Calculations on I4/mcm Ta2B(211) on R-3m NaScO2(10-11) with r²SCAN+rVV10 with HSE06 band edges (remark: this method failed a lab check: a barrier's change between two metals on one substrate) yield an electron injection barrier of 1.58 eV and a hole injection barrier of 4.21 eV.

With r²SCAN+rVV10 with HSE06 band edges, we obtain for the MoO2(001) (P42/mnm)/PtS(101) (P42/mmc) interface (remark: this method failed a lab check: a barrier's change between two metals on one substrate) an electron injection barrier of 0.90 eV and a hole injection barrier of 0.67 eV.